First-principles data

1. OsAl (No. 221), iridium impurity atoms dissolved, chemical potentials bounded by the elemental phases or spontaneous vacancy formation, competing compounds not considered: RPBE on r2SCAN geometries (remark: the same calculation in r2SCAN missed its lab check; this route is in doubt) equilibrium activation energy Q for diffusion via Os vacancies in the Os-rich limit, measured from its lowest-energy site 4.01 eV, Os-rich equilibrium activation enthalpy of diffusion via V_Al, with its most stable site as the zero of energy 7.76 eV, Al-rich equilibrium activation enthalpy of diffusion via V_Os, with its most stable site as the zero of energy 3.28 eV, equilibrium activation energy Q for diffusion via Al vacancies in the Al-rich limit, measured from its lowest-energy site 9.93 eV